DFT results

r²SCAN+D3(BJ)+SOC gives Hf2RuAu in Fm-3m an average volume per atom of 17.9 Å³ per atom.